First-principles data

Co₇Mo₆ (R-3m, no. 166); DFT-r2SCAN; shear modulus: 83.1 GPa; Young's modulus: 223 GPa; Poisson ratio: 0.34; density: 9.84 g/cm³; hydrostatic bulk modulus: 236 GPa; universal anisotropy index: 0.29
InIr₄La₂Sb₃ (P-4m2, no. 115); DFT-r2SCAN; shear modulus: 39.1 GPa; Young's modulus: 107 GPa; Poisson ratio: 0.37; density: 11.7 g/cm³; hydrostatic bulk modulus: 140 GPa; universal anisotropy index: 0.41
CaCu4ZnGa2 (R-3m); DFT-r2SCAN; shear modulus: 27.5 GPa; Young's modulus: 74.1 GPa; Poisson ratio: 0.35; density: 6.58 g/cm³; hydrostatic bulk modulus: 74.7 GPa; universal anisotropy index: 3.4
NdGeBO₅ (P2₁/c, no. 14); DFT-r2SCAN; shear modulus: 68.3 GPa; Young's modulus: 176 GPa; Poisson ratio: 0.29; density: 5.37 g/cm³; hydrostatic bulk modulus: 138 GPa; universal anisotropy index: 0.08
Sn₄C₂O₁₂P₂ (P2₁/c, no. 14); DFT-r2SCAN; shear modulus: 17.2 GPa; Young's modulus: 39.4 GPa; Poisson ratio: 0.15; density: 4.04 g/cm³; hydrostatic bulk modulus: 17.4 GPa; universal anisotropy index: 1.4
Zr3TiAl8 (R3m); DFT-r2SCAN; shear modulus: 104 GPa; Young's modulus: 242 GPa; Poisson ratio: 0.17; density: 4.33 g/cm³; hydrostatic bulk modulus: 121 GPa; universal anisotropy index: 0.01
Mg4Pd3In (P4/mmm); DFT-r2SCAN; shear modulus: 30.9 GPa; Young's modulus: 82.6 GPa; Poisson ratio: 0.34; density: 6.44 g/cm³; hydrostatic bulk modulus: 84.1 GPa; universal anisotropy index: 4.5
Ni₁₂TiSi₃ (P4/mmm, no. 123); DFT-r2SCAN; shear modulus: 110 GPa; Young's modulus: 284 GPa; Poisson ratio: 0.30; density: 8.16 g/cm³; hydrostatic bulk modulus: 233 GPa; universal anisotropy index: 0.67
Zn₂FeV (I4/mmm, no. 139); DFT-r2SCAN; shear modulus: 59.5 GPa; Young's modulus: 152 GPa; Poisson ratio: 0.28; density: 7.49 g/cm³; hydrostatic bulk modulus: 114 GPa; universal anisotropy index: 4.1
Ca5GaAl4Si5 (P-6m2); DFT-r2SCAN; shear modulus: 41.5 GPa; Young's modulus: 101 GPa; Poisson ratio: 0.21; density: 2.60 g/cm³; hydrostatic bulk modulus: 52.7 GPa; universal anisotropy index: 0.51
Ru₂Sb₃Te (Pm, no. 6); DFT-r2SCAN; shear modulus: 78.0 GPa; Young's modulus: 191 GPa; Poisson ratio: 0.23; density: 8.72 g/cm³; hydrostatic bulk modulus: 112 GPa; universal anisotropy index: 0.70
Ga₂SrBa₂As₄ (C2/m, no. 12); r²SCAN+rVV10; shear modulus: 23.8 GPa; Young's modulus: 60.4 GPa; Poisson ratio: 0.27; density: 5.31 g/cm³; hydrostatic bulk modulus: 42.8 GPa; universal anisotropy index: 0.46